First-principles data

diamond cubic silicon, substitutional lead impurity (PbSi), charge q = 0, n_def = 1×10²⁰ cm⁻³; HSE06 (partly with r2SCAN force constants) + T-matrix and Boltzmann transport (remark: the same calculation in r2SCAN missed its lab check); average defect scattering rate of 1 THz phonons from mass contrast alone: 1.5 ns⁻¹; average defect scattering rate of 1.5 THz phonons from mass contrast alone: 14 ns⁻¹; average defect scattering rate of 2 THz phonons from mass contrast alone: 200 ns⁻¹; average defect scattering rate of 3 THz phonons from mass contrast alone: 140 ns⁻¹; average defect scattering rate of 4 THz phonons from mass contrast alone: 75 ns⁻¹; average defect scattering rate of 6 THz phonons from mass contrast alone: 75 ns⁻¹
Ti(C6H6) adsorbate on the silicon-terminated (111) face of TiSi2 in the C54 structure; optB88-vdW//rev-vdW-DF2 (remark: the same calculation in rev-vdW-DF2 missed its lab check); formation energy relative to Ti(s), CH4(g) and H2(g): 4.10 eV
CCH2CH2C* + O* -> CCH2CHC* + OH* on Ir (211); optB88-vdW//rev-vdW-DF2 (remark: not checked against measurements); ΔE_rxn (species adsorbed separately): 0.27 eV
isolated system of one neutral carbon atom and one neutral mercury atom, lowest electronic state found, classical scattering, repulsive part of the potential, vs. center-of-mass energy; scalar-relativistic Hartree-Fock (remark: not checked against measurements); elastic momentum-transfer cross section Q_m at 100 eV: 2.87 Å²; elastic momentum-transfer cross section Q_m at 300 eV: 1.70 Å²; elastic momentum-transfer cross section Q_m at 1000 eV: 0.856 Å²; elastic momentum-transfer cross section Q_m at 3000 eV: 0.397 Å²
amorphous InGaZnO4, Zn atom (with a share of the trapped electrons; neighbours O at 1.96, 2.00 and 2.18 Å; nearest metal Zn at 2.55 Å; 4.4 Å from the defect) at an O vacancy holding one H (charge -1; as H on metal; the missing O was bonded to 1 In, 2 Ga and 1 Zn; nearest metals Ga at 1.8 Å, Ga at 2.1 Å, In at 2.3 Å, Zn at 2.4 Å and In at 3.7 Å); LAK ΔSCF on r2SCAN geometries (remark: not checked against measurements; a learned potential made the glass; metals trap two of the electrons, and in HSE06 such forms are almost never as stable as charge +1; without the cell's charged background, about 0.2 eV higher per unit of positive charge); E_B(Zn 2p) − ⟨E_B(Zn 2p, defect-free film)⟩: -0.08 eV
gaseous NbEtCl4, name: tetrachloro(ethyl)niobium; r2SCAN-D4//ωB97X-D3(BJ) (remark: not checked against measurements); VIE: 9.66 eV; IP_ad: 8.43 eV; electron affinity at the fixed neutral geometry: 2.08 eV; AEA: 2.51 eV; vertical electron detachment energy of the anion: 2.67 eV
H interstitial in amorphous In-Zn-O (In:Zn = 2:1), q = +1, O–H group with O–In = 2.10, 2.16 Å and H···O = 1.82 Å to the next O; r2SCAN (remark: a learned potential made the glass; this method's wavenumbers just missed their lab check); harmonic O-H stretching frequency: 3361 cm^-1; d(O–H): 0.984 Å; Q_B(H): 0.62 e
the gas-phase insertion TiCl4 + SiF2 → Ti(SiClF2)Cl3; ωB97X-D3(BJ); Ti···Cl separation in the product after cleavage of this bond: 3.74 Å; residual Ti···Cl Mayer bond order in the product after cleavage of that bond: 0.05; r_Ti–Si (new bond, product geometry): 2.50 Å; product Mayer bond order for the newly created Ti–Si bond: 0.93; r_Si–Cl (new bond, product geometry): 2.03 Å; product Mayer bond order for the newly created Si–Cl bond: 1.22
amorphous Al2O3, one N2 molecule, at one cell's lowest site, centred 2.38 Å from the nearest atom of the undisturbed glass, closest contact N to Al 2.24 Å; r2SCAN+rVV10 (remark: not checked against measurements; a learned potential made the glass; for the intact gas, which may also react with the glass); binding energy of the dissolved species in the host (free gas as zero, negative if bound): 0.55 eV; zero-point energy correction to the solution energy: 0.08 eV
polar orthorhombic (Pca21) ZrO2 with Co on 3.12% of the cation sites and compensating vacancies on 1.56% of the O sites, σ = 0, one Zr31CoO63 SQS supercell, coherent polarization reversal with polar/spacer layer exchange; r2SCAN+rVV10 (remark: this method missed its lab check; real films switch at far lower fields); E_c,int from the path's maximum slope, forward direction: 8.7 MV/cm; ideal coercive field from the steepest point of the switching energy profile, backward: 6.8 MV/cm
adsorbed Al(CH3)F2 on the Al-terminated γ-TiAl(110) surface; r2SCAN+rVV10//rev-vdW-DF2 (remark: the same calculation in rev-vdW-DF2 missed its lab check on binding energies; the slab's lower magnetic state isn't used); Gibbs free energy change on adsorption (harmonic) at 200 °C and 10 Pa: -0.86 eV; Gibbs free energy change on adsorption (harmonic) at 300 °C and 10 Pa: -0.60 eV; Gibbs free energy change on adsorption (harmonic) at 400 °C and 10 Pa: -0.34 eV
copper in Fm-3m, #225, substitutional Au (Cu site) at the 1/2⟨110⟩ dislocation of 60° character, dislocation with b = 1/2⟨110⟩ lying along ⟨110⟩ in the (111) slip plane, defect–image distance 7.6 Å along the line; PBEsol; d_NN(Au) at the dislocation core: 2.53 Å; Löwdin Q(Au), core site: 0.13 e; distance r from the core center, most stable site: 3.5 Å; excess Voronoi cell volume at its preferred segregation site in the solute-free core: 5.9 %